First-principles data

## amorphous InGaZnO4 generated with a cooling rate of 270 K/ps, O atom (bonded to 1 In and 3 Ga; 3.89 Å from the defect) at an O vacancy (charge 0; the missing O was bonded to 1 In and 2 Ga; nearest metals Ga at 1.7 Å, In at 2.0 Å, Ga at 2.1 Å, Ga at 3.0 Å and Zn at 3.3 Å)
LAK on r2SCAN geometries results
remark: such values missed their lab check; a learned potential made the glass
¹⁷O quadrupolar coupling constant C_Q: -1.94 MHz

## amorphous 4:2:3 indium-gallium-zinc oxide, O atom (bonded to 2 In and 1 Ga; 3.35 Å from the defect) at interstitial H (charge -1; as H on metal; nearest metals Ga at 1.6 Å, Zn at 2.0 Å, In at 2.7 Å, Zn at 3.0 Å and Zn at 3.3 Å)
LAK on r2SCAN geometries results
remark: such values missed their lab check; a learned potential made the glass; usually not the lowest form at this charge
¹⁷O quadrupolar coupling constant C_Q: 4.51 MHz

## amorphous Ga-Zn oxide (Ga:Zn = 1:5), O atom (bonded to 4 Zn; 3.80 Å from the defect) at interstitial H (charge +1; as a hydroxyl; nearest metals Zn at 2.3 Å, Zn at 2.4 Å, Zn at 2.5 Å, Zn at 2.7 Å and Zn at 2.7 Å)
HSE06 on r2SCAN geometries results
remark: such values missed their lab check; a learned potential made the glass; includes a lasting rearrangement of the glass
¹⁷O quadrupolar coupling constant C_Q: 2.29 MHz

## amorphous 3:1:2 indium-gallium-zinc oxide, O atom (bonded to 1 Ga and 3 Zn; 3.48 Å from the defect) at interstitial H (charge -1; as a hydroxyl; nearest metals Ga at 2.3 Å, In at 2.7 Å, In at 2.7 Å, Zn at 3.1 Å and In at 3.2 Å)
LAK on r2SCAN geometries results
remark: such values missed their lab check; a learned potential made the glass; metals trap two of the electrons, and in HSE06 such forms are almost never as stable as charge +1; includes a lasting rearrangement of the glass; the sign means little, as η is near 1
¹⁷O quadrupolar coupling constant C_Q: -3.38 MHz

## amorphous In-Ga-Zn oxide (In:Ga:Zn = 2:1:1), O atom (bonded to 2 In and 1 Ga at 1.85 to 2.07 Å), defect-free, quenched sample 1
r2SCAN with semicore states results
remark: such values missed their lab check; a learned potential made the glass
¹⁷O quadrupolar coupling constant C_Q: 4.72 MHz

## amorphous oxide of In and Zn in the atomic ratio 5:1, O atom (bonded to 4 In; 3.07 Å from the defect) at an O vacancy (charge +2; the missing O was bonded to 2 In and 1 Zn; nearest metals In at 1.9 Å, Zn at 2.0 Å, In at 2.2 Å, In at 3.0 Å and In at 3.2 Å)
HSE06 on r2SCAN geometries results
remark: such values missed their lab check; a learned potential made the glass; the structure isn't a minimum in HSE06
¹⁷O quadrupolar coupling constant C_Q: 3.30 MHz

## In2O3 with an amorphous structure, O atom (bonded to 4 In; 2.87 Å from the defect) at an O vacancy holding one H (charge +1; as H on metal; the missing O was bonded to 3 In; nearest metals In at 1.6 Å, In at 2.2 Å, In at 2.4 Å, In at 3.1 Å and In at 3.8 Å)
HSE06 on r2SCAN geometries results
remark: such values missed their lab check; a learned potential made the glass; includes a lasting rearrangement of the glass
¹⁷O quadrupolar coupling constant C_Q: 1.11 MHz

## amorphous 10:1:1 indium-gallium-zinc oxide, O atom (bonded to 3 In; 2.83 Å from the defect) at interstitial H (charge -1; as a hydroxyl; nearest metals Zn at 2.5 Å, In at 2.6 Å, In at 2.7 Å, In at 3.4 Å and In at 3.6 Å)
r²SCAN results
remark: such values missed their lab check; a learned potential made the glass; it may ionize in a larger cell; metals trap two of the electrons, and in HSE06 such forms are almost never as stable as charge +1; includes a lasting rearrangement of the glass
¹⁷O quadrupolar coupling constant C_Q: 3.02 MHz
quadrupolar asymmetry parameter ηQ: 0.59

## amorphous In-Ga-Zn oxide (In:Ga:Zn = 5:1:6), O atom (bonded to 2 In, 1 Ga and 1 Zn; 3.26 Å from the defect) at an O vacancy (charge +2; the missing O was bonded to 1 In and 3 Zn; nearest metals Zn at 2.0 Å, In at 2.3 Å, Zn at 2.4 Å, Zn at 2.5 Å and In at 3.6 Å)
HSE06 on r2SCAN geometries results
remark: such values missed their lab check; a learned potential made the glass
¹⁷O quadrupolar coupling constant C_Q: 2.41 MHz

## amorphous oxide of In and Zn in the atomic ratio 1:3, O atom (bonded to 4 Zn; 3.83 Å from the defect) at an O vacancy (charge 0; the missing O was bonded to 1 In and 3 Zn; nearest metals In at 1.7 Å, Zn at 1.8 Å, Zn at 1.9 Å, Zn at 2.3 Å and Zn at 3.4 Å)
r²SCAN results
remark: such values missed their lab check; a learned potential made the glass
¹⁷O quadrupolar coupling constant C_Q: 3.45 MHz
quadrupolar asymmetry parameter ηQ: 0.80

## amorphous 2:2:1 indium-gallium-zinc oxide, O atom (bonded to 2 In and 1 Ga; 1.85 Å from the defect) at interstitial H (charge +1; as a hydroxyl; nearest metals Ga at 2.4 Å, Ga at 2.4 Å, In at 2.9 Å, In at 3.1 Å and Ga at 3.1 Å)
LAK on r2SCAN geometries results
remark: such values missed their lab check; a learned potential made the glass
¹⁷O quadrupolar coupling constant C_Q: 3.29 MHz

## amorphous 1:2:1 indium-gallium-zinc oxide, O atom (bonded to 2 Ga and 1 Zn at 1.87 to 1.96 Å), defect-free, quenched sample 4
HSE06 on r2SCAN geometries results
remark: such values missed their lab check; a learned potential made the glass
¹⁷O quadrupolar coupling constant C_Q: 4.86 MHz

## amorphous 3:2:1 indium-gallium-zinc oxide, O atom (bonded to 2 Ga and 1 Zn; 3.27 Å from the defect) at an O vacancy (charge 0; the missing O was bonded to 2 In, 1 Ga and 1 Zn; nearest metals Zn at 1.7 Å, Ga at 1.7 Å, In at 2.6 Å, In at 3.0 Å and In at 3.7 Å)
r²SCAN results
remark: such values missed their lab check; a learned potential made the glass
¹⁷O quadrupolar coupling constant C_Q: 4.46 MHz
quadrupolar asymmetry parameter ηQ: 0.36

## amorphous In-Ga-Zn oxide (In:Ga:Zn = 1:3:2), O atom (bonded to 1 In and 2 Zn at 1.90 to 2.06 Å), defect-free, quenched sample 7
HSE06 on r2SCAN geometries results
remark: such values missed their lab check; a learned potential made the glass
¹⁷O quadrupolar coupling constant C_Q: 5.02 MHz

## amorphous Ga-Zn oxide (Ga:Zn = 5:1), O atom (bonded to 3 Ga and 1 Zn; 3.19 Å from the defect) at interstitial H (charge +1; as a hydroxyl; nearest metals Ga at 2.4 Å, Zn at 2.4 Å, Ga at 2.6 Å, Ga at 3.1 Å and Ga at 3.2 Å)
r²SCAN results
remark: such values missed their lab check; a learned potential made the glass
¹⁷O quadrupolar coupling constant C_Q: 3.73 MHz
quadrupolar asymmetry parameter ηQ: 0.20

## amorphous oxide of Ga and Zn in the atomic ratio 1:2, O atom (bonded to 1 Ga and 3 Zn; 2.68 Å from the defect) at an O vacancy (charge 0; the missing O was bonded to 1 Ga and 2 Zn; nearest metals Zn at 1.4 Å, Ga at 1.5 Å, Zn at 2.2 Å, Ga at 3.2 Å and Ga at 3.5 Å)
LAK on r2SCAN geometries results
remark: such values missed their lab check; a learned potential made the glass
¹⁷O quadrupolar coupling constant C_Q: 2.38 MHz

## amorphous In-Ga oxide (In:Ga = 1:5), O atom (bonded to 1 In and 2 Ga at 1.85 to 2.06 Å), defect-free, quenched sample 1
r²SCAN results
remark: such values missed their lab check; a learned potential made the glass
¹⁷O quadrupolar coupling constant C_Q: 5.15 MHz
quadrupolar asymmetry parameter ηQ: 0.30

## amorphous 1:1:4 indium-gallium-zinc oxide, O atom (bonded to 1 In, 1 Ga and 1 Zn; 3.21 Å from the defect) at an O vacancy (charge 0; the missing O was bonded to 2 Ga and 1 Zn; nearest metals Ga at 1.4 Å, Ga at 1.6 Å, Zn at 1.7 Å, Ga at 3.1 Å and Ga at 3.5 Å)
LAK on r2SCAN geometries results
remark: such values missed their lab check; a learned potential made the glass
¹⁷O quadrupolar coupling constant C_Q: 4.88 MHz

## amorphous 1:3:6 indium-gallium-zinc oxide, O atom (bonded to 2 In, 1 Ga and 1 Zn at 1.87 to 2.19 Å), defect-free, quenched sample 3
r²SCAN results
remark: such values missed their lab check; a learned potential made the glass
¹⁷O quadrupolar coupling constant C_Q: -4.06 MHz
quadrupolar asymmetry parameter ηQ: 0.17

## amorphous In-Ga-Zn oxide (In:Ga:Zn = 5:1:3), O atom (bonded to 1 In and 2 Ga; to 1 In, 2 Ga and 1 Zn without the defect; 2.27 Å from the defect) at interstitial H (charge +1; as a hydroxyl; nearest metals Zn at 2.4 Å, In at 2.7 Å, Ga at 2.8 Å, In at 2.8 Å and Zn at 3.0 Å)
r²SCAN results
remark: such values missed their lab check; a learned potential made the glass
¹⁷O quadrupolar coupling constant C_Q: 4.90 MHz
quadrupolar asymmetry parameter ηQ: 0.45

## amorphous In-Ga-Zn oxide (In:Ga:Zn = 4:1:1), O atom (bonded to 2 In, 1 Ga and 1 Zn; 2.83 Å from the defect) at interstitial H (charge -1; as a hydroxyl; nearest metals Zn at 2.3 Å, In at 2.5 Å, In at 2.6 Å, In at 2.6 Å and In at 2.8 Å)
LAK on r2SCAN geometries results
remark: such values missed their lab check; a learned potential made the glass; it may ionize in a larger cell; metals trap two of the electrons, and in HSE06 such forms are almost never as stable as charge +1
¹⁷O quadrupolar coupling constant C_Q: -2.54 MHz

## amorphous 2:1:3 indium-gallium-zinc oxide, O atom (bonded to 1 In, 1 Ga and 2 Zn at 1.85 to 2.22 Å), defect-free, quenched sample 2
LAK on r2SCAN geometries results
remark: such values missed their lab check; a learned potential made the glass
¹⁷O quadrupolar coupling constant C_Q: 2.08 MHz

## amorphous oxide of In and Ga in the atomic ratio 3:1, O atom (bonded to 2 In and 1 Ga at 1.82 to 2.22 Å), defect-free, quenched sample 4
HSE06 on r2SCAN geometries results
remark: such values missed their lab check; a learned potential made the glass
¹⁷O quadrupolar coupling constant C_Q: 3.96 MHz

## amorphous oxide of In and Zn in the atomic ratio 1:1, O atom (bonded to 2 In and 1 Zn; 2.69 Å from the defect) at an O vacancy holding one H (charge +1; as H on metal; the missing O was bonded to 2 In and 1 Zn; nearest metals Zn at 1.9 Å, In at 1.9 Å, In at 2.1 Å, Zn at 3.4 Å and Zn at 3.5 Å)
HSE06 on r2SCAN geometries results
remark: such values missed their lab check; a learned potential made the glass
¹⁷O quadrupolar coupling constant C_Q: 4.65 MHz